Calculated properties

Q: What does rSCAN give for ordered In0.5Ga0.5Se (P4_2/m)?
A: The formation energy is -0.46 eV/atom.

Task: estimate the HSE result for Mn5Fe2Pt3 (P4/mmm) (on the lattice of Mn5Fe2Ni3).
Answer: magnetic moment 2.10 μB/atom